Computed values

formula; space group; method; rigidity modulus [GPa]; elastic modulus (E) [GPa]
NiRhAs; P4/nmm, tetragonal; DFT-r2SCAN; 72; 193
La4CuMn3P3O4Te; Pmm2, orthorhombic; DFT-r2SCAN; 41; 104
NbFe2C2; P-3m1; DFT-r2SCAN; 114; 293
1T-VS2; -; r2SCAN+D4; 30; 72
TiVRuAl; F-43m; DFT-r2SCAN; 81; 211
Mg2MnAl3; R-3m, rhombohedral; DFT-r2SCAN; 55; 132
ScNb3Fe8; P3m1, trigonal; DFT-r2SCAN; 89; 222
H2Si2CO3; R3m, rhombohedral; r2SCAN+rVV10; 24; 55
NaCuHfS3; Cmcm, orthorhombic; DFT-r2SCAN; 20; 53
Sc3Fe2Ge3; Cmcm, orthorhombic; DFT-r2SCAN; 56; 142
BiSnTe; P-3m1; r2SCAN+rVV10; 18; 44
YThCo2Sn2; P4/nmm, tetragonal; DFT-r2SCAN; 41; 105
Ac2Cu2O5; Pbam, orthorhombic; r2SCAN+U; 61; 160
NiOs2O6; R3, rhombohedral; r2SCAN+U; 101; 256
Ti3V2Co2B12; Immm; DFT-r2SCAN; 239; 559
Fe3SbO6; P-3; r2SCAN+U+rVV10; 19; 49
Co10AlB3; Fm-3m, cubic; DFT-r2SCAN; 82; 220
GdSbO3; P21/m, monoclinic; DFT-r2SCAN; 32; 79
TlBiO4; Fdd2, orthorhombic; DFT-r2SCAN; 40.5; 109
Cr3O5; P-1, triclinic; r2SCAN+U; 77; 199
BaCrAs; P4/nmm, tetragonal; r2SCAN+rVV10; 24; 60
Fe4CoPd6Pt7; Amm2, orthorhombic; DFT-r2SCAN; 84; 223
AgZrNS; Pmmn, orthorhombic; DFT-r2SCAN; 43; 115
Zr4PtGa3; Imm2, orthorhombic; DFT-r2SCAN; 66; 170
half-Heusler YPtBi; -; r2SCAN+D4; 48; 123
Mn2O3(OH); Pm, monoclinic; r2SCAN+U; 93; 229
Mg3Be4CO2N2; R-3m, rhombohedral; DFT-r2SCAN; 169; 388
MgAl2Se4; Pm, monoclinic; r2SCAN+rVV10; 19; 50
Lu6Co19Ru4; F-43m; DFT-r2SCAN; 56; 151
α-MnAs; -; DFT-r2SCAN; 45; 110
Tl2RaGeTe4; P21/c, monoclinic; DFT-r2SCAN; 7; 19
Ta2Cr3Pd7; P-3m1, trigonal; DFT-r2SCAN; 75; 198